First-principles data

formula & space group & theory & remark & heat of formation [eV/atom] \\
\hline
ordered Sn0.5Si0.5C3 & Amm2 & GGA-PBEsol & - & 0.75 \\
HfZr3S6Se2 & R-3m & GGA-PBEsol & - & -1.52 \\
C4H6Cl10Si4 & P-1 & rVV10 & - & -0.84 \\
Ni2Co9Fe & P3m1 & r²SCAN & - & 0.00 \\
SrP & C2/m & LDA & doubtful: it includes the strain energy of another functional's geometry & -0.89 \\
Al2NiCo & Pmma & r²SCAN & - & -0.62 \\
MgSbSe3 & R-3 & TM & doubtful: it includes the strain energy of another functional's geometry & -0.53 \\
MgSO & Imm2 & HSE & - & -1.25 \\
LaCaNaBr6 & P3 & optB88-vdW & doubtful: it includes the strain energy of another functional's geometry & -2.53 \\
HfAg3NaTe4 & P-43m & PET-MAD-S 1.6 (machine-learned potential) & - & -0.57 \\
AlFeCo7Ta3 & P3m1 & r²SCAN & - & -0.16 \\
Hf3Si2 & P4/mbm & SevenNet-l3i5 (machine-learned potential) & - & -0.81 \\
Ag2CdSnTeS2Se & Cm & MS2 & doubtful: it includes the strain energy of another functional's geometry & -0.25 \\
LaFe2Sn & P63/mmc & MACE-MPA-0 (machine-learned potential) & - & -0.12 \\
MgCa3 & Cmcm & GGA-PBEsol & - & -0.01 \\
AlGa2BiN4 & Ama2 & optB88-vdW & doubtful: it includes the strain energy of another functional's geometry & -0.44 \\